HCl + Hf(OH)₃(OHfF(OH)₂) → HfFCl(OH)₂ + Hf(OH)₄ (in water), in pure water, 1 M undissociated molecules, continuum solvation only by ωB97M-V/C-PCM//B3LYP-D4 (remark: checked against only a few measurements) → Gibbs free energy of reaction at 25 °C -33.4 kJ mol⁻¹
conversion of Br₂ and GaCl₂(SbH₂)(H₂O) to SbH₂Br and GaBrCl₂(H₂O) in an aqueous medium, in pure water, 1 M undissociated molecules, continuum solvation only by ωB97M-V/C-PCM//B3LYP-D4 (remark: checked against only a few measurements) → Gibbs free energy of reaction at 25 °C -229.4 kJ mol⁻¹